Calculated properties

With MACE-MPA-0+D3(BJ) (machine-learned potential), we obtain for Hg₂GeTe₄ in I4̄ an elastic modulus C44 of 18.29 GPa, a Hill-averaged Poisson ratio of 0.299, a polycrystalline longitudinal sound velocity of 2.506 km s⁻¹, a transverse elastic wave velocity in the polycrystal of 1.342 km s⁻¹ and a Debye temperature from elastic wave velocities of 140.2 K. Calculations on ScSnTe in P4/nmm (-0.5% biaxial strain parallel to (001)) with TM yield a computed VBM–CBM gap of 0.00 eV. With MACE-MPA-0 (machine-learned potential), we obtain for LuSbTe in I4/mmm a bulk modulus B_0 of 62 GPa. With LDA, we obtain for Ca₆S₅ in C2/m (remark: doubtful: it includes the strain energy of another functional's geometry) an E_form of -2.08 eV/atom. With PET-OMat-S (machine-learned potential), we obtain for TaNbV2O10 in Amm2 (remark: without LO-TO splitting) a highest Γ-point phonon frequency of 960 cm-1. Calculations on ZrIrCuAl in F-43m with mBEEF yield an E_form of -0.73 eV/atom. Calculations on LiSeAsS in Pm with vdW-DF2 yield a volume per atom of 23.7 A^3/atom. With GAM, we obtain for La₂Ni₂O₃N in Fmmm a computed VBM–CBM gap of 0.00 eV. Calculations on Zr₂Pd₂Ag₂InAl in P4̄m2 with HSE yield a density of states N(E) averaged over approximately E_F ± 0.2 eV of 0.311 states/eV per atom. Calculations on Ag₂CdSiSe₄ in I4̄2m with GGA-PBEsol (remark: doubtful) yield a directionally averaged hole effective mass (harmonic mean) of 0.668 mₑ. Calculations on Zr₂Cr₃Ir in R3̄m with HSE yield an E_form of 0.26 eV/atom. Calculations on Hf3MoC4 in Pm-3m with LDA yield a volume per atom of 11.3 A^3/atom. Calculations on hexagonal perovskite Ba₅Ta₄O₁₅ (+1.6% axial strain along [11̄00] at fixed cross-section) with PET-OMat-S (machine-learned potential) yield a lowest zone-center optical phonon frequency (negative if imaginary) of 48.75 cm-1. Calculations on Y₂O₃ in C2/m with GGA-PBEsol yield a mean distance between the yttrium site and the 7 closest atoms of 2.356 angstrom. With r2SCAN+D4, we obtain for Cd₃ZnS₃Te in P3m1 (+1.5% biaxial strain parallel to (0001)) a computed VBM–CBM gap of 0.28 eV. Calculations on InAlPAs in R3m with PET-MAD-S 1.6 (machine-learned potential) yield a volume per atom of 24.3 A^3/atom.